DFT results

clean Cu(111), Si atom (bonded to 3 H, and to 3 Cu of the surface) of intact adsorbed SiH3, coverage 1.14 per nm² by RPBE ΔSCF on r2SCAN+rVV10 geometries (remark: its lab check passed, but had no case like this) -> Si 2p3/2 core-level binding energy relative to EF (calibrated against one experimental peak) 99.64 eV
clean β-Si3N4(0001) surface, surface Si atom (bonded to 3 N, and to O of the adsorbate; 0.6 Å below the adsorbate-free surface's top heavy atom) beside adsorbed atomic O, coverage 0.67 per nm² by PBEsol ΔSCF on r2SCAN+rVV10 geometries (remark: its lab check passed, but had no case like this; the surface is metastable, as it has a lower form; a bond of the surface opens) -> silicon 2p3/2 ionisation energy referred to the adsorbate-free surface's vacuum level after calibration against a single measured line 108.05 eV, Si 2p3/2 core-level shift with respect to the substrate line 1.32 eV